## free-standing α-Al2O3(01-12) thin film (corundum, R-3c, 8 cation layers), hkl referred to a 4.8×4.8×13.0 Å cell, p(2×2) surface cell, clean surfaces, 2 Mg substituting Al and 1 O vacancy per 97 Å², dopants in cation layer 2
r2SCAN+rVV10 results
remark: not checked against measurements; includes a move of the O vacancy to the surface
average change in bond vectors upon doping, cation layer 7 counted from the surface near the dopants: 0.00 Å
average change in bond vectors upon doping, cation layer 8 counted from the surface near the dopants: 0.00 Å